Calculated properties

diffusion of the pair of substitutional As and a vacancy on Si sites along the (114)[1-10] symmetric tilt grain boundary in C11b WSi2 / r2SCAN meta-GGA (remark: not checked against measurements) / ΔE_seg (reference: same defect in bulk WSi2, negative = segregation favored): -2.15 eV